First-principles data

* c-boron nitride, lanthanum substituting for boron, neutral, defect concentration 1 × 10²⁰ cm⁻³: PBEsol (partly with r2SCAN force constants) + T-matrix and Boltzmann transport (remark: the same calculation in r2SCAN missed its lab check; from a small supercell, whose images affect the defect strongly) mean defect scattering rate of 3 THz phonons 12 ns⁻¹, mean defect scattering rate of 4 THz phonons 480 ns⁻¹, mean defect scattering rate of 6 THz phonons 110 ns⁻¹, mean defect scattering rate of 8 THz phonons 68 ns⁻¹, mean defect scattering rate of 12 THz phonons 100 ns⁻¹, mean defect scattering rate of 16 THz phonons 140 ns⁻¹
* periclase (magnesium monoxide), copper interstitial, q = +1, defect density 1×10²⁰ cm⁻³, without phonon-carrier scattering: HSE06 (partly with r2SCAN force constants) + T-matrix and Boltzmann transport (remark: the same calculation in r2SCAN missed its lab check on dopants that give free carriers; the defect's scattering is probably a little low; rough, as an atom is too loosely held to be harmonic) mean defect scattering rate of 2 THz phonons 910 ns⁻¹, mean defect scattering rate of 3 THz phonons 570 ns⁻¹, mean defect scattering rate of 4 THz phonons 310 ns⁻¹, mean defect scattering rate of 6 THz phonons 320 ns⁻¹, mean defect scattering rate of 8 THz phonons 190 ns⁻¹, mean defect scattering rate of 12 THz phonons 290 ns⁻¹
* zincblende GeSi, erbium substituting for silicon, chemically ordered cell, 1E20 defects/cc, each of charge +1, Er relaxes away from the substitutional site, carrier scattering of phonons omitted: r2SCAN + T-matrix and Boltzmann transport (remark: this method missed its lab check on dopants that give free carriers; rough, as its electronic state depends on the k-points; the real, disordered material conducts heat much less well; sensitive to a small gap between the defect's levels) mean defect scattering rate of 0.5 THz phonons 0.13 ns⁻¹, mean defect scattering rate of 1 THz phonons 10 ns⁻¹, mean defect scattering rate of 1.5 THz phonons 85 ns⁻¹, mean defect scattering rate of 2 THz phonons 48 ns⁻¹, mean defect scattering rate of 3 THz phonons 130 ns⁻¹, mean defect scattering rate of 4 THz phonons 110 ns⁻¹
* zincblende indium monophosphide, vacant P lattice site, q = +3, defect density 1×10²⁰ cm⁻³, without phonon-carrier scattering: HSE06 (partly with r2SCAN force constants) + T-matrix and Boltzmann transport (remark: the same calculation in r2SCAN missed its lab check on dopants that give free carriers; the defect's scattering is probably a little low; a lower structure may have been missed; this charge state may not be the stable one) mean defect scattering rate of 0.5 THz phonons 0.37 ns⁻¹, mean defect scattering rate of 1 THz phonons 9.5 ns⁻¹, mean defect scattering rate of 1.5 THz phonons 86 ns⁻¹, mean defect scattering rate of 2 THz phonons 110 ns⁻¹, mean defect scattering rate of 3 THz phonons 93 ns⁻¹